According to r2SCAN-L, ZrTe [P-6m2] has a DOS near E$_F$ (about ±0.4 eV) of 0.280 states/eV per atom.
At the SCAN level, Al5 Cu1 [P4/mmm] shows a DOS near E$_F$ (about ±0.4 eV) of 0.351 states/eV per atom.
According to GGA-PBEsol, Ca2 Cu1 Ge1 Ni3 Si1 [P3m1] ((2+2) SL) has a DOS near E$_F$ (about ±0.4 eV) of 0.518 states/eV per atom.
At the LDA level, Al1 Ga1 Te2 [P4/mmm] ((1+1) SL) shows a DOS near E$_F$ (about ±0.4 eV) of 0.402 states/eV per atom.
At the LDA level, hexagonal WC shows a DOS near E$_F$ (about ±0.4 eV) of 0.142 states/eV per atom.
At the GGA-PBEsol level, Co1 Mo1 Ti1 W1 [Imm2] shows a DOS near E$_F$ (about ±0.4 eV) of 1.040 states/eV per atom, a spin polarisation near the Fermi level of 4.69 % and a largest single-site spin moment (m$_{max}$) of 0.870 μ_B.
At the GGA-PBEsol level, V2GaC [P63/mmc] shows a DOS near E$_F$ (about ±0.4 eV) of 0.563 states/eV per atom.
At the r²SCAN level, Cu4Ge2Se3S3 [Pmm2] (1 + 1 superlattice) shows a DOS near E$_F$ (about ±0.4 eV) of 0.154 states/eV per atom.
At the TASK level, Cd2 Ir1 Sn2 [Aea2] ((1+1) SL) shows a DOS near E$_F$ (about ±0.4 eV) of 0.435 states/eV per atom.
According to MS-PBEl, Ba1 Cu3 Si1 [P4/nmm] has a DOS near E$_F$ (about ±0.4 eV) of 0.470 states/eV per atom.
At the TASK level, Al1 Ga1 Y1 Zn2 [P4/nmm] ((1+1) SL) shows a DOS near E$_F$ (about ±0.4 eV) of 0.225 states/eV per atom.
According to HISS, Al2 Mg1 Y3 [P4/mmm] has a DOS near E$_F$ (about ±0.4 eV) of 0.398 states/eV per atom.
At the GGA-PBEsol level, MnRuAs2P2 [P2] (2 + 2 superlattice) shows a DOS near E$_F$ (about ±0.4 eV) of 0.395 states/eV per atom, a spin polarisation near the Fermi level of -48.27 % and a largest single-site spin moment (m$_{max}$) of 1.208 μ_B.
According to r²SCAN, Co1 Fe3 Pd1 Pt1 [P2/m] ((1+1) SL) has a DOS near E$_F$ (about ±0.4 eV) of 0.499 states/eV per atom, a spin polarisation near the Fermi level of -51.07 % and a largest single-site spin moment (m$_{max}$) of 3.102 μ_B.
At the GGA-PBEsol level, Cr1 Ir1 [Pmma] shows a DOS near E$_F$ (about ±0.4 eV) of 0.931 states/eV per atom.
According to MS-B86bl, L12 TiPd$_3$ (remark: doubtful: the average over energy may be far from the value at the Fermi level itself, and can even change the other way) has a DOS near E$_F$ (about ±0.4 eV) of 0.711 states/eV per atom.
At the r²SCAN level, CuPdSn [I4/mmm] shows a DOS near E$_F$ (about ±0.4 eV) of 0.364 states/eV per atom.
According to r2SCAN+rVV10, beta-Cr2N [P-31m] has a DOS near E$_F$ (about ±0.4 eV) of 1.016 states/eV per atom.
At the v2-sregTM level, Ag2 Ba1 Mg3 [P6/mmm] shows a DOS near E$_F$ (about ±0.4 eV) of 0.587 states/eV per atom.
According to GGA-PBEsol, Al1 Au2 [Pnma] has a DOS near E$_F$ (about ±0.4 eV) of 0.208 states/eV per atom.
At the r²SCAN level, Fe2 In1 S2 [I4/mmm] shows a DOS near E$_F$ (about ±0.4 eV) of 0.391 states/eV per atom.
According to HSE, La2Pd4Sb2AsP [P21/m] (2 + 2 superlattice) has a DOS near E$_F$ (about ±0.4 eV) of 0.278 states/eV per atom.
At the r²SCAN level, Ge1 Mn2 Pd4 Si1 [Amm2] ((1+1) SL) shows a DOS near E$_F$ (about ±0.4 eV) of 0.323 states/eV per atom, a spin polarisation near the Fermi level of -8.52 % and a largest single-site spin moment (m$_{max}$) of 4.091 μ_B.
At the LDA level, Co2 Fe2 Ir1 Ni1 [P2$_1$] ((2+2) SL) shows a DOS near E$_F$ (about ±0.4 eV) of 1.510 states/eV per atom, a spin polarisation near the Fermi level of -2.03 % and a largest single-site spin moment (m$_{max}$) of 2.198 μ_B.
According to rVV10, laitakarite (Bi$_4$Se$_2$S) has a DOS near E$_F$ (about ±0.4 eV) of 0.182 states/eV per atom.
According to GGA-PBEsol, C1 V2 [P$\bar{3}$m1] (remark: doubtful: the average over energy may be far from the value at the Fermi level itself, and can even change the other way) has a DOS near E$_F$ (about ±0.4 eV) of 0.646 states/eV per atom.
At the r²SCAN level, Ce1 La1 Pt8 [P4/nmm] ((2+2) SL) shows a DOS near E$_F$ (about ±0.4 eV) of 1.171 states/eV per atom.
According to r2SCAN+rVV10, Cr1 Mo1 O4 [R3m] ((1+1) SL) has a DOS near E$_F$ (about ±0.4 eV) of 0.133 states/eV per atom.
According to GGA-PBEsol, Co1 Ni1 Rh6 [Pmma] ((2+2) SL) (remark: doubtful) has a DOS near E$_F$ (about ±0.4 eV) of 1.476 states/eV per atom and a largest single-site spin moment (m$_{max}$) of 1.813 μ_B.
According to r2SCAN+rVV10, Ba1 Cu1 O3 Sr1 [Pmmn] ((2+2) SL) has a DOS near E$_F$ (about ±0.4 eV) of 0.128 states/eV per atom and a spin polarisation near the Fermi level of 16.02 %.
At the HSE12s level, Ca1 Cu2 Sn2 [C2/m] shows a DOS near E$_F$ (about ±0.4 eV) of 0.297 states/eV per atom.
At the LDA level, Sc2TaNbN4 [R3m] (1 + 1 superlattice) shows a DOS near E$_F$ (about ±0.4 eV) of 0.102 states/eV per atom.